DFT results

We ran r²SCAN, with independent particles on Y6BiO12 (R-3) and found that its Im(ñ) of the film at 193 nm is 0.31 and its real part of the film's complex refractive index at 193 nm is 2.67.
We ran r2SCAN on the (112) surface of TaMn2B4 (Immm) and found that its work function φ is 4.7 eV.
We ran r2SCAN on rhombohedral Y2AsO (No. 166) and found that its B_0 is 106 GPa.
We ran r2SCAN on antiperovskite Ti3InC (No. 221) and found that its volumetric mass density is 5.93 g cm⁻³, its ΔE vs. competing phases is -10 meV per atom, its cohesive energy is 5.46 eV per atom and its electronic density of states at the Fermi level N(E_F) is 0.63 per eV per atom.